Crystal & Space group & Theory & Volume per atom [Å³ per atom] \\
\hline
BrCoSe & Pmmn, #59 & rVV10 & 21.7 \\
MoTa$_{2}$Zn$_{2}$ & P4/mbm, #127 & SG4 & 15.5 \\
O$_{8}$Si$_{2}$TaY & I$\bar{4}$m2, #119 & GGA-PBEsol & 11.0 \\
NbW3Mo2 & P4/mmm & r²SCAN & 16.1 \\
FeMn$_{2}$Ni$_{4}$Pt & P$\bar{1}$, #2 & GGA-PBEsol & 11.5 \\
Ir$_{2}$LaScTi & I$\bar{4}$m2, #119 & GGA-PBEsol & 20.4 \\
SnSSe & Pmc21 & r²SCAN+D3(BJ) & 24.7 \\
C$_{6}$Hf$_{2}$Ta$_{6}$V & Immm, #71 & r²SCAN & 13.2 \\